transition-state theory with Eckart tunneling on PW6B95-D3(BJ)//ωB97X-D3(BJ) predicts that the gas-phase protolysis WCl6 + HN(CH3)2 → W(N(CH3)2)Cl5 + HCl (remark: the same calculation in ωB97M-V missed its lab check on rates) has a log₁₀ of the rate coefficient in cm³ molecule⁻¹ s⁻¹ at 100 °C in the high-pressure limit of -25.4, a log₁₀ of the rate coefficient in cm³ molecule⁻¹ s⁻¹ at 200 °C in the high-pressure limit of -23.1, a log₁₀ of the rate coefficient in cm³ molecule⁻¹ s⁻¹ at 300 °C in the high-pressure limit of -21.6 and a log₁₀ of the rate coefficient in cm³ molecule⁻¹ s⁻¹ at 400 °C in the high-pressure limit of -20.5.